## CaBr₄ (P-1)
r2SCAN+rVV10 results
mean Bader charge (Ca): 1.57 e
mean Bader charge (Br): -0.39 e